DFT results

Experiment gives LaGe2 (I41/amd) a density of 7.059 g/cm³ (α-ThSi2 type, pycnometric).
Task: estimate the r2SCAN result for alpha-ThSi2-type LaGe2 (I41/amd).
Answer: mass per unit volume 6.52 g/cc, energy relative to competing phases 16 meV atom⁻¹, cohesive energy per atom 4.64 eV per atom and DOS at EF 0.39 per eV per atom

Q: What does r2SCAN+U ΔSCF, scaled to measurement give for AlAcBa2O5 (I4/mcm) (remark: in a strongly distorted host)?
A: The estimated energy of the first Ce³⁺ 4f–5d absorption band is 3.75 eV.

Q: What does r2SCAN give for Bi2Zr3N2 (R-3m)?
A: The cell volume per atom is 19.4 Å³ per atom.

Q: What does r2SCAN give for α-VAg3O4 (remark: no self-trapped carrier was found)?
A: The EST (electron) is 0.00 eV.

Q: What does HSE06, as a correction to r2SCAN+rVV10 give for the (001) surface of Bi5HfO7(NO3)4F (P1) (remark: from the mean of two unlike faces)?
A: The ionisation energy calculated with HSE06 is 8.80 eV and the E_vac − E_CBM (HSE06, most stable face) is 5.24 eV.

Task: estimate the r2SCAN result for Ti9Hf3Na4N16 (Pm).
Answer: cell volume per atom 10.9 Å³ per atom

Q: What does PBEsol give for Pb4Au3CoY4 (P-43m)?
A: The magnetic moment is 0.08 μ_B/atom.

Task: estimate the r2SCAN result for Pd2Ba3 (P63/mmc).
Answer: heat of formation -0.47 eV per atom